First-principles data

monoclinic AgCl<sub>3</sub>Na (No. 9); HSEsol; calculated least direct gap: 1.06 eV; density: 3.28 g/cm³
tetragonal Ba<sub>4</sub>Hf<sub>3</sub>S<sub>10</sub> (No. 139); HSE; calculated least direct gap: 1.83 eV